Calculated properties

| Crystal | Case | Method | Remark | Core-level C 1s binding energy (from the vacuum level of the adsorbate-free surface, calibrated to one measured line) [eV] |
|---|---|---|---|---|
| amorphous SiO2 with 4.1 F per nm² | C atom (in C8H24MoN4; bonded to 3 H and N; one of 8 alike) of reacted Mo(NMe2)4 (inserted into a surface Si-O bond), coverage 0.69 per nm² | PBEsol ΔSCF on r2SCAN+rVV10 geometries | its lab check passed, but had no case like this; one small patch, and a learned potential made the glass; the surface is metastable, as it has a lower form; other products may be lower | 290.57 |
| aminated (001) surface of monoclinic HfO$_{2}$ with 3.8 bridging NH$_{2}$ and 3.8 bridging OH groups per nm² | C atom (bonded to H and 2 C) of intact adsorbed hexafluoroacetylacetone (enol), surface coverage 0.95 nm⁻² | r2SCAN ΔSCF on r2SCAN+rVV10 geometries | its lab check passed, but had no case like this; the surface is metastable, as it has a lower form; at best metastable, as a reacted form is lower; a bond of the surface opens | 289.01 |